Ni<sub>5</sub>Pd (P4/mmm, #123), ferromagnetic order
functional: DFT-LDA
remark: doubtful: it includes the strain energy of another functional's geometry
formation energy: 0.1 eV/atom

TaWS<sub>2</sub>Te<sub>2</sub> (P3m1, #156)
functional: rev-vdW-DF2
formation energy: -0.5 eV/atom

LaMnRuP<sub>2</sub> (F222, #22)
functional: HSE06 hybrid DFT
remark: doubtful: it includes the strain energy of another functional's geometry
formation energy: -0.8 eV/atom

WTiTe<sub>4</sub> (Cmm2, #35)
functional: MACE-MPA-0 (machine-learned potential)
remark: doubtful: it includes the strain energy of another functional's geometry
formation energy: -0.3 eV/atom

Y<sub>4</sub>PdGa<sub>3</sub> (Imm2, #44)
functional: DFT (PBEsol)
formation energy: -0.7 eV/atom

Li<sub>7</sub>Cu (C2/m, #12)
functional: HSE06 hybrid DFT
remark: doubtful: it includes the strain energy of another functional's geometry
formation energy: 0.0 eV/atom

KCrOsO<sub>6</sub> (P312, #149)
functional: DFT (PBEsol)
remark: doubtful
formation energy: -1.5 eV/atom

ordered NiSe<sub>1.5</sub>S<sub>0.5</sub> (C2/m, #12), C2/m chemical order, 33% hetero-pairs
functional: r²SCAN+D3(BJ)
formation energy: -0.4 eV/atom

YFeGe<sub>2</sub> (Cmcm, #63)
functional: HSE06 hybrid DFT
formation energy: -0.1 eV/atom

Ba4Pd (Pm-3m)
functional: DFT (PBEsol)
formation energy: -0.2 eV/atom

PbSiC<sub>3</sub> (R3m, #160)
functional: rMS-RPBEl
remark: doubtful: it includes the strain energy of another functional's geometry
formation energy: 1.2 eV/atom

Ti<sub>3</sub>C<sub>2</sub>O (C2/m, #12)
functional: TM
remark: doubtful: it includes the strain energy of another functional's geometry
formation energy: -1.6 eV/atom

Ni<sub>7</sub>Sn (Fm-3m, #225)
functional: PET-OMat-S (machine-learned potential)
formation energy: 0.0 eV/atom

As3Te2S2 (C2/m)
functional: r2SCAN meta-GGA
formation energy: 0.1 eV/atom

W<sub>2</sub>RuNi (P4/mmm, #123)
functional: r²SCAN-L
formation energy: 0.0 eV/atom

Zr<sub>5</sub>In<sub>2</sub>Pb (I4/mmm, #139)
functional: PET-OMat-S (machine-learned potential)
formation energy: -0.2 eV/atom

Ti<sub>6</sub>IrNi (Pm-3, #200)
functional: r2SCAN meta-GGA
formation energy: -0.4 eV/atom

Ti<sub>2</sub>Nb<sub>3</sub>MoC<sub>4</sub> (P3m1, #156)
functional: RPA@r²SCAN
remark: doubtful: it includes the strain energy of another functional's geometry
formation energy: -0.4 eV/atom

Co<sub>7</sub>Cu (Fm-3m, #225)
functional: BEEF-vdW
formation energy: 0.1 eV/atom

MoRu<sub>5</sub>Si<sub>4</sub> (P4/mmm, #123)
functional: r²SCAN+rVV10
remark: doubtful: it includes the strain energy of another functional's geometry
formation energy: -0.6 eV/atom

Cr6CSe2 (C2/m)
functional: DFT (PBEsol)
formation energy: 0.0 eV/atom

Pb<sub>2</sub>SnS<sub>3</sub> (Immm, #71)
functional: DFT-LDA
remark: doubtful: it includes the strain energy of another functional's geometry
formation energy: -0.6 eV/atom

ordered Mg<sub>0.2</sub>Zn<sub>0.8</sub>S<sub>0.6</sub>Se<sub>0.4</sub> (Imm2, #44)
functional: HSE06 hybrid DFT
formation energy: -1.0 eV/atom

CaB2O4 (Cccm)
functional: r²SCAN-L
remark: doubtful: it includes the strain energy of another functional's geometry
formation energy: -2.7 eV/atom
observed: CaB2O4 (Pbcn): formation enthalpy -2030.9 kJ/mol, or -3.007 eV/atom (single crystal, 298 K)